Calculated properties

We ran PBEsol + Landauer transport on the Ru impurity in a Σ13 [001](510) symmetric tilt boundary of BCC Mo (substitutional (Mo replaced), solute loading 3.95 atoms per nm²) (remark: the same calculation in r2SCAN missed its lab check on pure metals' clean boundaries; may not be converged) and found that its ΔγGB (specific resistance change from the clean GB) is 0.092 fΩ m², its specific resistance (resistance × area) is 0.652 fΩ m², its mean electron reflection probability is 45.4 % and its areal Landauer conductance is 0.6954 ×10¹⁵ S/m².